DFT results

Calculations on Fr₂RbH₃ in I4/mmm, #139 (-3% biaxial strain in the (100) plane) with SG4 yield a lowest optical phonon at the zone centre (negative if imaginary) of 22.35 cm⁻¹.
With DFT (r2SCAN), we obtain for AlIn₃N₂PAs in P1, #1 (-2% uniaxial strain along [001]) (remark: without LO-TO splitting) a highest zone-center phonon frequency of 664 cm-1.
Calculations on ordered NaCd₀.₅Zn₁.₅Al₀.₅Ga₀.₅Te₄ in P1, #1 with DFT-PBEsol yield a formation energy of -0.45 eV/atom.
With DFT-PBEsol, we obtain for Co2GaGe2 in P-3m1 (remark: without LO-TO splitting) a highest zone-center phonon frequency of 307 cm-1.